Calculated properties

Calculations on a N-site vacancy in GaN (charge +2, spin 1/2, about C3v symmetry, nucleus: Ga with 4 N at 1.93 to 1.98 Å, 3.05 Å from the atom with the most spin, mean of 6 alike) with DFT-HSE06 (remark: this charge is never the stable one) yield a quadrupole coupling eQVzz/h of ⁶⁹Ga of 12.7 MHz, a field-gradient asymmetry η of 0.46, a net spin on the atom (in its Voronoi cell) of 0.003 electrons, a net s spin on the atom (in its PAW sphere) of 0.001 electrons, a net p spin on the atom (in its PAW sphere) of 0.002 electrons and a net d spin on the atom (in its PAW sphere) of 0.001 electrons.
With DD-PBE0 on HSE06 geometries, we obtain for a Mg atom occupying a Ga lattice site in beta-Ga2O3 (charge 0, spin 1/2, on the Ga site with 6 O at a mean 2.00 Å, about C1 symmetry, nucleus: Ga with 6 O at 1.93 to 2.09 Å, 2.09 Å from the atom with the most spin) a quadrupole coupling eQVzz/h of ⁶⁹Ga of 20.1 MHz and a net spin on the atom (in its Voronoi cell) of -0.006 electrons.